Within r2SCAN with HSE06 band edges, Mn at the Zr position (Mn_Zr) in Ruddlesden–Popper Ba₃Zr₂O₇ (remark: further charges may be stable) is found to have a N_unpaired (q = 0) of 3, a N_unpaired (q = -1) of 4 and a N_unpaired (q = -2) of 5.
Within r2SCAN+rVV10, the C₆H₈ClCuN₂ (20-1) surface in C2/c (terminated by a half-occupied layer of H, with NH, C, C, C, H, CuC, 2 H, HCl, CH, C, N, N, C, CH, HCl, 2 H, CuC, H, C, C, C, NH, 4 H and NH beneath) is found to have an offset of occupied surface levels above the VB edge of 0.37 eV and an average surface stress (f_xx + f_yy)/2 (positive in tension) of 0.0 N/m.